Computed values

crystal	space group	system	theory	calculated bandgap [eV]
FePd8(100) surface	I4/mmm, #139	8.2 Å film	PBEsol+DMFT	0.00
RbK7H2Cl2Br4	Cm, #8	-	HSE06 hybrid DFT	4.77